{"formula": "reaction O₂* → 2 O* on Rh(111) precovered with 2.5 Me-amd per nm²", "case": "1.57 nm² cell, Me-amd: N,N'-dimethylacetamidinate", "xc": "rev-vdW-DF2", "O-O distance in the transition state (breaking bond) [Å]": 1.66, "magnitude of the transition state's imaginary frequency (rigid slab) [cm-1]": 391, "net Bader charge on the adsorbate in the transition state [e]": -0.99, "zero-point correction to the forward barrier [eV]": -0.03}